DFT results

TPSS gives BeAlCo2 (space group Fm-3m) a volume of 10.1 Å³ per atom.